Crystal	Symmetry	Functional	E_f [eV atom⁻¹]
NpSc₃K₃S₈	R3̄m, #166	r2SCAN+rVV10	-1.99